First-principles data

amorphous SiO2 with 4.1 OH/nm², band of the antisymmetric Si-O stretch of O bonded to two Si (one mode per cell) at the reacting site after the step O-H* + SiMe3(OEt) → O-SiMe3* + EtOH, 1.5 nm² cell by PBEsol (remark: not checked against measurements; one small patch, and a learned potential made the glass; the product may have lower forms; rough, from few k-points) => IR intensity per cell summed over both in-plane directions 350 km/mol
H-passivated Si(111) surface with one H bonded to each top-layer Si, band of the Si-H stretch of SiH bonded to three Si (the lower in wavenumber of 2 such; one mode per cell) at the reacting site after the step Si-H* + SiMe3(NMe2) → Si-SiMe3* + HNMe2, 1.2 nm² cell by PBEsol (remark: not checked against measurements; the product may have lower forms; rough, from few k-points) => IR intensity per cell summed over both in-plane directions 1.1 km/mol